Calculated properties

GGA-PBEsol gives TiTcPtAl (#216) a speed of sound (longitudinal, polycrystalline) of 5.962 km/s, an isotropic aggregate V_S of 3.320 km/s and a Θ_D (elastic) of 454.8 K. GGA-PBEsol predicts that Co (R-3m) has a speed of sound (longitudinal, polycrystalline) of 6.490 km/s, an isotropic aggregate V_S of 3.470 km/s and a Θ_D (elastic) of 528.6 K. When Co (P63/mmc) is measured, the transverse speed of sound is 3000 m/s. When Co (hcp, P63/mmc) is measured, the longitudinal speed of sound is 5730 m/s, or 5.73 km/s (293 K). When Co (phase not stated) is measured, the Debye temperature is 445 K (low temperature limit). GGA-PBEsol predicts that Rb₂CdPbTe₄ (#121) (at the lattice parameters of Rb₂CdGeTe₄) has a speed of sound (longitudinal, polycrystalline) of 2.223 km/s, an isotropic aggregate V_S of 1.077 km/s and a Θ_D (elastic) of 111.1 K. MACE-MPA-0 (machine-learned potential) predicts that TiFeCoIn (#216) (at the lattice parameters of TiFeCoAl) has a speed of sound (longitudinal, polycrystalline) of 6.718 km/s, an isotropic aggregate V_S of 3.511 km/s and a Θ_D (elastic) of 506.6 K. PET-OMat-S (machine-learned potential) gives Pt7Ge (Fm-3m) a speed of sound (longitudinal, polycrystalline) of 3.714 km/s, an isotropic aggregate V_S of 1.333 km/s and a Θ_D (elastic) of 180.5 K. GGA-PBEsol predicts that Gd₃Sn₇ (#65) has a speed of sound (longitudinal, polycrystalline) of 3.657 km/s, an isotropic aggregate V_S of 2.100 km/s and a Θ_D (elastic) of 236.4 K. r²SCAN predicts that ZrFeCoGa (#216) has a speed of sound (longitudinal, polycrystalline) of 6.276 km/s, an isotropic aggregate V_S of 3.605 km/s and a Θ_D (elastic) of 501.1 K. GGA-PBEsol predicts that Gd₃Cd₇ (#65) has a speed of sound (longitudinal, polycrystalline) of 3.179 km/s, an isotropic aggregate V_S of 1.593 km/s and a Θ_D (elastic) of 187.0 K. MACE-MPA-0 (machine-learned potential) predicts that VRe₂ (#227) has a speed of sound (longitudinal, polycrystalline) of 5.483 km/s, an isotropic aggregate V_S of 2.767 km/s and a Θ_D (elastic) of 367.0 K. MACE-MPA-0 (machine-learned potential) predicts that W₂CrMn (#225) (at the lattice parameters of V₂CrMn) has a speed of sound (longitudinal, polycrystalline) of 6.511 km/s, an isotropic aggregate V_S of 2.909 km/s and a Θ_D (elastic) of 424.4 K. GGA-PBEsol predicts that FeNi₄Cu₂ (#12) has a speed of sound (longitudinal, polycrystalline) of 5.910 km/s, an isotropic aggregate V_S of 3.076 km/s and a Θ_D (elastic) of 464.6 K. SevenNet-0 (machine-learned potential) predicts that LaMn₃O₄ (#223) has a speed of sound (longitudinal, polycrystalline) of 4.907 km/s, an isotropic aggregate V_S of 2.635 km/s and a Θ_D (elastic) of 366.2 K. GFN1-xTB (tight binding) gives Pd7Ge (Fm-3m) a speed of sound (longitudinal, polycrystalline) of 3.678 km/s, an isotropic aggregate V_S of 0.922 km/s and a Θ_D (elastic) of 126.2 K. GGA-PBEsol predicts that RbKNaSb (#186) has a speed of sound (longitudinal, polycrystalline) of 3.011 km/s, an isotropic aggregate V_S of 1.762 km/s and a Θ_D (elastic) of 172.2 K. SevenNet-0 (machine-learned potential) predicts that Nb6NiGa (Pm-3) has a speed of sound (longitudinal, polycrystalline) of 5.146 km/s, an isotropic aggregate V_S of 2.236 km/s and a Θ_D (elastic) of 292.2 K. SevenNet-l3i5 (machine-learned potential) predicts that PtMg₇ (#225) has a speed of sound (longitudinal, polycrystalline) of 4.518 km/s, an isotropic aggregate V_S of 1.945 km/s and a Θ_D (elastic) of 240.9 K.